We ran r2SCAN on polar orthorhombic (Pca21) HfO2 with uncompensated vacancies on 6.25% of the O sites (stress-free, Hf32O60 cell, uniform polarization reversal with the polar and spacer layers swapping roles) (remark: the same calculation in r2SCAN+rVV10 missed its lab check; real films switch at far lower fields) and found that its forward intrinsic coercive field (maximum-slope estimate from the switching path) is 18.1 MV/cm and its homogeneous-switching coercive field from the path's steepest slope, backward is 11.8 MV/cm.